Simulation summary

| Compound | Space group | Theory | Mean atomic volume [Å³ per atom] |
|---|---|---|---|
| Cu₂NaKTeS | Pmmn | r²SCANh | 30 |
| Hg2Au11In11Se24 | P2 | HSEsol | 28 |
| Sn₃AlTi₅ | P6₃/mcm | r2SCAN meta-GGA | 18 |
| In₂₃BeAg₇MgAs₁₆Se₁₆ | P1 | HSEsol | 27 |
| Ru₈Sc₁₀Ba₃ | Cmcm | r2SCAN meta-GGA | 25 |
| La8PdTa6WO32 | P1 | r²SCANh | 14 |
| PaBiK₂O₆ | P4/mmm | r2SCAN meta-GGA | 16 |
| TaMnN | P4/nmm | r2SCAN meta-GGA | 12 |
| Cu₂Zr₂Sc | I4/mmm | GGA-PBEsol | 18 |
| Nb₂SiP₃ | P4̄m2 | r2SCAN meta-GGA | 15 |
| Zn2I3F | Cmc21 | HSE06 hybrid DFT | 44 |
| YCaSi₂ | Amm2 | r2SCAN meta-GGA | 22 |
| V3Ni | Pm-3n | r2SCAN meta-GGA | 12 |
| Sn₄Nb₆Hf₄MgC₈ | R3̄m | r2SCAN meta-GGA | 15 |
| HfSc₂MgTe₆ | C2/m | r²SCAN+rVV10 | 30 |
| Ba2Si5N8 | Pmn21 | r2SCAN meta-GGA | 13 |
| Hf2N2Te | Immm | HSE06 hybrid DFT | 19 |
| Pb₄Au₃NiSc₄ | P6₃mc | r2SCAN meta-GGA | 22 |
| Mn₈Ca₇Si₁₇O₄₈ | P1 | r²SCAN+U | 12 |
| tetragonal TiSnO3 | P4mm | r²SCAN+rVV10 | 13 |
| Bi3Ga5O12 | C2/c | r²SCAN+rVV10 | 13 |
| AlGaCu₂Se₂S₂ | C2 | r²SCAN+rVV10 | 20 |
| Zn₄SeS₃ | P4̄3m | r²SCAN+rVV10 | 20 |
| Al₂La | I4₁/amd | r2SCAN meta-GGA | 26 |